DFT results

TiIrPtFe in #47
functional: LAK
remark: doubtful: it includes the strain energy of another functional's geometry
formation energy: -0.69 eV per atom

In4NSb3 in #25
functional: SevenNet-l3i5 (machine-learned potential)
formation energy: 0.08 eV per atom

BeAg2I4 in #121
functional: rSCAN
remark: doubtful: it includes the strain energy of another functional's geometry
formation energy: -0.59 eV per atom

Pd2CuZn6 in #189
functional: MACE-MPA-0 (machine-learned potential)
formation energy: -0.26 eV per atom